Calculated properties

GGA-PBEsol predicts that Ga2InP2As (Imm2) has a CBM effective mass of 0.06 m_e.